Simulation summary

Zr2SnPt intermetallic (space group Amm2), SL with (m, n) = (1, 1); GGA-PBEsol; volume 21 Å³ per atom